Computed values

Compound, System, Method, Remark, Result
clean (111) facet of bixbyite-structured Y2O3, "C atom (in C2H5O; bonded to 2 H, O and C) of reacted EtOH (split into C2H5O (on Y) and H (on O)), surface concentration Γ = 0.52 nm⁻²", r2SCAN+rVV10, other products may be lower, d(C–H) 1.10 Å; d(C–O) 1.41 Å; length of the C–C bond 1.52 Å; vertical position with respect to the top non-H surface atom prior to adsorption 1.7 Å
3C-SiC, "F atom occupying a C lattice site (FC), net spin moment: 0 μB for charge +3, 1 μB for charge +2", HISS, "such barriers missed their lab check, and real ones can be far lower", "classical electron capture barrier at charge +3 from the configuration coordinate diagram 2.13 eV; Marcus electron-capture barrier, q = +3 1.31 eV; classical hole capture barrier at charge +2 from the configuration coordinate diagram 1.49 eV; hole capture barrier from Marcus theory (initial charge state +2) 2.37 eV"